DFT results

crystal  system  functional  remark  piezoelectric coefficient e33 [C/m²]  piezoelectric coefficient e31 [C/m²]  piezoelectric coefficient e32 [C/m²]  piezoelectric coefficient e15 [C/m²]  piezoelectric coefficient e24 [C/m²]
o-ZrO2 (Pca2_1) anion-codoped with N (1.56% of the anion sites) and H (1.56% of the anion sites)  stress-free, Zr32O62NH cell, single domain, axis 1 the long one and 3 along the polarization as counted from fluorite  DFT-HSE06  not checked against measurements  -1.20  -1.86  -1.72  -0.30  0.60